DFT results

DFT-r2SCAN gives triclinic NbWS₄ (niobium tungsten sulfide) (space group P1) an average DOS within approximately ±0.4 eV of the Fermi level of 0.425 states/eV per atom.
DFT (LDA) predicts that cubic Cu₃SbS₄ (space group P4̄3m) has an average DOS within approximately ±0.4 eV of the Fermi level of 0.385 states/eV per atom.